First-principles data

intermetallic Ag4Al3 [Cm, No. 8]
functional: r2SCAN
mean Bader charge (Ag): -0.54 e
mean Bader charge (Al): 0.72 e